Calculated properties

Q: What does DD-PBE0 on HSE06 geometries give for O on C's site in 3C-SiC (F-43m) (3C polytype, charge +1, spin 1/2, about Td symmetry, nucleus: C with 4 Si at 1.88 to 1.89 Å, 3.5 Å from the atom with the most spin, mean of 12 alike) (remark: the cell is far too small for this state)?
A: The A_iso(¹³C) is 1.61 MHz, the b(¹³C) (where A∥ = a + 2b) is -0.05 MHz and the net spin within the atom's Voronoi cell is 0.002 electrons.